Calculated properties

PBEsol predicts that a (1 0 0)-oriented V$_5$W$_2$Cr surface in I4/mmm, No. 139 (10.6 Å thin film) has an average DOS within approximately ±0.2 eV of the Fermi level of 1.093 states/eV per atom.
r2SCAN predicts that neutral antisite Se on the Te sublattice in Ge$_4$S$_2$SeTe in R3m, No. 160 (32-atom supercell) has a calculated largest spacing between adjacent energy levels near the Fermi level of 0.420 eV and a calculated E$_{LUMO}$ − E$_{HOMO}$ of 0.420 eV.
r²SCAN+rVV10 gives NbWMo2Se8 in Imm2 (remark: doubtful: the cell's symmetry or starting geometry may have kept it from a lower structure) an average DOS within approximately ±0.4 eV of the Fermi level of 0.261 states/eV per atom.
r2SCAN gives Ba3Zn4Si4 in C2/m an average DOS within approximately ±0.4 eV of the Fermi level of 0.289 states/eV per atom.
HISS gives MgLu$_2$TiO$_6$ in R$\bar{3}$, No. 148 a calculated min. direct gap of 5.969 eV and an orientationally averaged effective hole mass (harmonic average) of 0.930 m_0.
SevenNet-0 (machine-learned potential) predicts that a (1 0 0)-oriented Mg$_2$HfO$_4$ surface in C2/m, No. 12 (10.6 Å thin film) has a surface energy γ of 0.64 J m⁻².
HSE06 predicts that the (010) surface of Ca3Pt4Ga2 in C2/m (4.2 Å film) (remark: doubtful: it includes the strain energy of another functional's geometry) has a surface energy γ of 1.01 J m⁻².
HSE06+D3(BJ) predicts that Al$_4$SeS$_5$ in Cm, No. 8 has a calculated E$_{gap}$ of 3.24 eV.
optPBE-vdW gives a (0 1 0)-oriented Hf$_2$RuSi$_2$ surface in C2/m, No. 12 (8.0 Å thin film) (remark: doubtful: it includes the strain energy of another functional's geometry) a surface energy γ of 2.45 J m⁻².
HSE03 gives a (10$\bar{1}$0)-oriented film of MgIn$_2$As$_2$ (ca. 10 Å thick, in the ordered crystal's own setting, outermost In sites occupied by Al) (remark: doubtful) an average DOS within approximately ±0.2 eV of the Fermi level of 0.540 states/eV per atom.
r²SCAN+rVV10 predicts that ZrReS$_4$ in C2/m, No. 12 has an a of 11.85 Å, a length of lattice vector b of 6.744 Å, a c-axis lattice parameter of 6.331 Å, a ρ of 5.592 g/cc, an average nearest-neighbor distance of 2.427 Å and a conventional-cell β of 107.7 degrees.
r2SCAN gives Si-site Cd in beta-Y$_2$Si$_2$O$_7$ in C2/m, No. 12 (sublattice concentration 1/6) a substitution energy E$_{sub}$ of 11.14 eV.
vdW-DF3-opt2 gives a neutral Te vacancy defect (site 2 of 5) in Mg$_2$Cd$_3$Te$_5$ in Cm, No. 8 (30-atom supercell, referenced to the pure elements) (remark: doubtful: it includes the strain energy of another functional's geometry) an energy of formation of 2.98 eV.
rVV10 gives ZrTiVSe6 in Cm a bulk modulus B$_0$ of 35 GPa.
r2SCAN predicts that a (1 1 1)-oriented SrTl$_3$ surface in Pm$\bar{3}$m, No. 221 (11.3 Å thin film) (remark: doubtful: the cells may differ in a second way, such as a distortion that only some of them made, so their differences needn't come from the stated change) has an average nearest-neighbor distance of 3.418 Å, a vertical distance between the film's topmost and bottommost nuclei of 8.761 Å and a minimum nearest-neighbour distance of 3.365 Å.
SOGGA11 predicts that Pd-site Mg in B2 PdAl in Pm$\bar{3}$m, No. 221 (sublattice concentration 1/16) has an average DOS within approximately ±0.4 eV of the Fermi level of 0.327 states/eV per atom.
PBEsol gives RhAuIn$_4$ in P4/mmm, No. 123 (remark: without LO-TO splitting) a highest optical phonon frequency at Γ of 181 1/cm.
r2SCAN gives a neutral H vacancy defect in LiAcSbH in P3m1, No. 156 (32-atom supercell) an average outward breathing displacement of the defect's nearest neighbours of 0.340 Å and a maximum host-atom displacement of 0.340 Å.
r2SCAN gives the (11-20) surface of RbCaCO3F in P-6m2 (5.1 Å film) a surface energy γ of 0.46 J m⁻².
r2SCAN predicts that Ta-site Al in TaTe$_4$ in C2/c, No. 15 (sublattice concentration 1/6) (remark: doubtful) has a substitution energy E$_{sub}$ of 1.31 eV.
PBEsol gives Zr$_6$RhAl$_2$ in P$\bar{6}$2m, No. 189 an average DOS within approximately ±0.4 eV of the Fermi level of 1.001 states/eV per atom.
vdW-DF3-opt1 predicts that a (0 1 0)-oriented TiMo$_{11}$ surface in Cmmm, No. 65 (19.9 Å thin film) (remark: doubtful: it includes the strain energy of another functional's geometry) has a surface energy γ of 3.12 J m⁻².
r2SCAN predicts that Si substituting for In (8-fold site) in In10Sn4Bi in I4/m (1 in 20) (remark: doubtful) has a substitution energy E$_{sub}$ of 1.12 eV.
r2SCAN gives P substituting for O (4-fold site) in La2Ni2O5 in C2/c (1 in 20) a net magnetic moment of the simulation cell (spin only) of 1 μ_B and a maximum site-projected spin moment of 0.372 μ_B.
r²SCAN+SOC predicts that HfNi$_4$Al$_3$ in P4/mmm, No. 123 has an average DOS within approximately ±0.4 eV of the Fermi level of 0.504 states/eV per atom.
HSE06 predicts that Ag$_3$TeSe$_2$SF in Cm, No. 8 has an atomic volume of 26.3 Å³ per atom.
PBEsol predicts that a (110) film of Sc2RuSn (about 9 Å thick (on the ordered crystal's own axes), with Rh for the outermost Ru) has an electron work function of 3.93 eV.
r²SCAN+D3(BJ) predicts that TiMoGe$_4$ in C2/m, No. 12 has an average DOS within approximately ±0.4 eV of the Fermi level of 0.359 states/eV per atom.
r2SCAN predicts that O-site P (next to 3 V) in CaV$_2$O$_5$ in P2$_1$/m, No. 11 (sublattice concentration 1/20) has a calculated E$_{LUMO}$ − E$_{HOMO}$ of 0.447 eV.
PBEsol predicts that Ta$_3$Mo$_4$ in R$\bar{3}$m, No. 166 has an atomic volume of 16.2 Å³ per atom.
PBEsol gives a (0 1 0)-oriented PtPd$_5$Cu$_6$ surface in Cmmm, No. 65 (12.6 Å thin film) a surface energy γ of 1.79 J m⁻².
MACE-MPA-0 (machine-learned potential) predicts that Cu$_3$NiAl$_6$ in Amm2, No. 38 has a formation energy of -0.21 eV atom⁻¹.